Calculated properties

When monoclinic Hf2PS2Cl (space group Pm, monoclinic) is calculated with SevenNet-l3i5+D3(BJ) (machine-learned potential), the E_form is -1.43 eV atom⁻¹.
We ran PBE+D2 on δ-Al3Ni2 (remark: doubtful: it includes the strain energy of another functional's geometry) and found that its E_form is -0.57 eV atom⁻¹. Measurements on it find a formation enthalpy of -282.4 kJ/mol (hexagonal, 298 K).
We ran GGA-PBE on monoclinic Cd2Zn4S3Te2Se (space group Cm, monoclinic) and found that its E_form is -0.57 eV atom⁻¹.
We ran PET-OMat-S (machine-learned potential) on LaIrSi3 (space group I4mm) and found that its E_form is -0.86 eV atom⁻¹.